{"formula": "calcite-type BInO3", "sg": "R-3c, no. 167", "case": "temperature: 300", "xc": "DFT-HSE06", "lattice thermal conductivity along the c axis at 300 K (BTE, HSE06) [W m-1 K-1]": 16.06}